Calculated properties

A Zn atom (bonded to 4 O at 1.93 to 2.09 Å) (the higher in coupling of 2 such) in non-crystalline Ga-Zn oxide of metal composition Ga:Zn = 1:2 (defect-free, quenched sample 7) was studied in r²SCAN (remark: such values missed their lab check; a learned potential made the glass), where its electric quadrupole interaction constant C_Q(⁶⁷Zn) equals 16.2 MHz and its electric field gradient asymmetry parameter equals 0.85.
Within HSE06 on r2SCAN geometries, a Zn atom (bonded to 4 O; 3.88 Å from the defect) at interstitial H (charge +1; as a hydroxyl; nearest metals Ga at 2.5 Å, Zn at 2.6 Å, Zn at 2.9 Å, Zn at 2.9 Å and Zn at 3.0 Å) in amorphous Ga-Zn oxide (Ga:Zn = 1:5) (remark: such values missed their lab check; a learned potential made the glass) is found to have an electric quadrupole interaction constant C_Q(⁶⁷Zn) of -20.2 MHz.